With r2SCAN meta-GGA, we obtain for IrCo2Ni in I-4m2 a DOS within ~0.4 eV of E_F of 0.780 states/eV per atom, a DOS spin polarization near E_F of -43.21 % and a maximum atom-resolved spin moment of 2.067 Bohr magnetons.
Calculations on Zr3AlC in Cmcm with HSE12s yield a DOS within ~0.4 eV of E_F of 0.523 states/eV per atom.
With r2SCAN meta-GGA, we obtain for a nitrogen dopant on a carbon site (NC) in Sc₃CP in Cmcm, orthorhombic (1 of 6 replaced) (remark: doubtful: the average over energy may be far from the value at the Fermi level itself, and can even change the other way) a DOS within ~0.4 eV of E_F of 0.675 states/eV per atom.
With GAM, we obtain for an indium dopant on a magnesium site (InMg) (3-fold site) in Ba₆Mg₇ in R3̄m, rhombohedral (1 of 14 replaced) a DOS within ~0.4 eV of E_F of 1.015 states/eV per atom.
Calculations on Pt₂NiAgCu₈ in P2/m, monoclinic with r²SCAN+SOC yield a DOS within ~0.4 eV of E_F of 0.550 states/eV per atom.
With HSE03, we obtain for a gold dopant on a palladium site (AuPd) (14-fold site) in Mg₂Pd₄In₃ in P3̄m1, trigonal (1 of 16 replaced) a DOS within ~0.4 eV of E_F of 0.293 states/eV per atom.
With HSE06 hybrid DFT, we obtain for a neutral W vacancy in WMoC in P-3m1 (24-atom cell) a DOS within ~0.4 eV of E_F of 0.385 states/eV per atom.
With r²SCAN+rVV10, we obtain for an iron dopant on a bismuth site (FeBi) in Ta₃Bi₂S₆ in P6₃/mcm, hexagonal (1 of 8 replaced) a DOS within ~0.4 eV of E_F of 0.336 states/eV per atom, a DOS spin polarization near E_F of -5.29 %, a net spin magnetisation per cell of 2.318 Bohr magnetons and a maximum atom-resolved spin moment of 2.568 Bohr magnetons.
Calculations on a neutral W vacancy (6-fold site) in Ta2W2S7Te in P1 (24-atom cell) with HSE06+D3(BJ) (remark: doubtful: the cell, or its vacuum, may be too small for this result) yield a DOS within ~0.4 eV of E_F of 0.213 states/eV per atom.
With TASK, we obtain for Ni₉Al₂Ga in P4/mmm, tetragonal a DOS within ~0.4 eV of E_F of 0.674 states/eV per atom, a DOS spin polarization near E_F of -60.90 % and a maximum atom-resolved spin moment of 0.350 Bohr magnetons.
Calculations on Sn substituting for Te in 1T-NbTe2 in P-3m1 (12.5% Sn) with MS2 yield a DOS within ~0.4 eV of E_F of 0.639 states/eV per atom.
With HSE06 hybrid DFT, we obtain for Pd2B in Pnnm a DOS within ~0.4 eV of E_F of 0.203 states/eV per atom.
Calculations on a neutral titanium monovacancy (VTi) in HfTi₂C in Cmmm, orthorhombic (36-atom supercell) with r2SCAN meta-GGA yield a DOS within ~0.4 eV of E_F of 0.814 states/eV per atom.
With HSE06 hybrid DFT, we obtain for a neutral nitrogen monovacancy (VN) (site 1 of 3) in Hf₅TiN₅ in C2/m, monoclinic (33-atom supercell) a DOS within ~0.4 eV of E_F of 0.343 states/eV per atom.
Calculations on Ga substituting for Al (site 2 of 2) in Sr3LaTaAl3O12 in Amm2 (1 in 6) with HISS yield a DOS within ~0.4 eV of E_F of 0.286 states/eV per atom.
With HSE06 hybrid DFT, we obtain for a silver dopant on a platinum site (AgPt) in PtNi₃CuAl₃ in P4mm, tetragonal (1 of 4 replaced) a DOS within ~0.4 eV of E_F of 0.277 states/eV per atom.